According to PBEsol, Zn2HfSe4 (space group I-42m) has an elastic constant C33 of 49.80 GPa, an elastic constant C44 of 18.03 GPa, a Poisson's ratio (Hill average) of 0.301, a longitudinal speed of sound in a polycrystal of 3.060 km/s, a transverse speed of sound in a polycrystal of 1.633 km/s and an elastic Debye temperature of 185.3 K. At the GFN1-xTB (tight binding) level, W2S3 (space group P2_1/m, monoclinic) (-0.5% biaxial strain in the (001) plane) shows a volume of 17.0 Å³/atom. According to OFR2, AlZnV4C2 (space group P-6m2, hexagonal) (+3% uniaxial strain along [1-100]) has a density of states within about 0.2 eV of the Fermi level of 0.594 states/eV per atom. According to BLYP, CoAu7 (space group Fm-3m, cubic) (remark: not the ground state) has a density of states within about 0.2 eV of the Fermi level of 0.614 states/eV per atom, a spin polarisation near the Fermi level of -48.56 % and a largest spin moment on one atom of 1.842 μB. According to LDA, ZnYPSe (space group R-3m, rhombohedral) has a hole mass (harmonic mean over directions) of 0.695 m_e. At the revTPSS level, NiRbO6I (space group P312, trigonal) (at 3 GPa) shows a volume of 14.8 Å³/atom. According to SevenNet-0 (machine-learned potential), Mo3W4Nb2 (space group P-3m1, trigonal) has a volume of 16.5 Å³/atom. According to r²SCAN, Mg2CaP2 (space group I4/mmm, tetragonal) has a formation energy of -0.89 eV/atom. At the HSE06 level, Se7O6F30 (space group R-3, rhombohedral) shows a computed band gap of 3.98 eV. At the r²SCAN level, ordered Sn0.375Ge0.625S (space group Cm, monoclinic) (Cm order with 12% unlike pairs) (remark: doubtful: it includes the strain energy of another functional's geometry) shows a formation energy of -0.23 eV/atom. At the PBEsol level, ZnPt4Mn (space group P4/mmm, tetragonal) (remark: not the ground state) shows a volume of 14.4 Å³/atom. According to MACE-MPA-0 (machine-learned potential), Rh2RuHf3 (space group P4/mmm, tetragonal) has a lowest optical phonon at the zone centre (negative if imaginary) of 59.72 cm⁻¹.